Calculated properties

crystal; space group; functional; remark; enthalpy of formation [eV atom⁻¹]
BaRa2Al3Si3H3; R3; SCAN; doubtful: it includes the strain energy of another functional's geometry; -0.48